Calculated properties

At the r²SCAN on r²SCAN+rVV10 geometries level, the reaction Hf-N + H2 → Hf-H + H-N of one molecule with one Hf-N bond in a-Hf2Si2O5N2 (scission of a representative 2.46 Å bond, with 5 O and 3 N around the attacked hafnium and 1 Si and 3 Hf around the leaving nitrogen, whose other bonds lie 94°, 94° and 127° from it) (remark: the same calculation in r2SCAN+rVV10 missed its lab check on reaction energies; a learned potential made the glass; other bonds change too; the search is unsure in glasses with a metal) shows a ΔE_r with respect to the isolated gas molecule and the empty glass host (exothermic if < 0) of 1.34 eV.
According to optB88-vdW//rev-vdW-DF2, dissociation of adsorbed cyclo[C(CH3)CH(O)CHCHCH] into adsorbed MeCp and adsorbed O on Ir(100) (remark: not checked against measurements) has a ΔE_rxn (species adsorbed separately) of -0.75 eV.
According to rev-vdW-DF2, dissociation of adsorbed CHCHCC into adsorbed C2H2 and C2 on Si/Ti-terminated C54-TiSi2(131) (axis setting a < b < c) (remark: not checked against measurements) has a ΔE_rxn (species adsorbed separately) of 0.08 eV.
According to rev-vdW-DF2, the dissociation of adsorbed O2 into 2 O adatoms on Rh(111) with PF3 preadsorbed at 3.0 nm⁻² (slab cell with a surface area of 1.01 nm²) (remark: not checked against measurements) has a ΔE_rxn (species adsorbed separately) of -2.62 eV.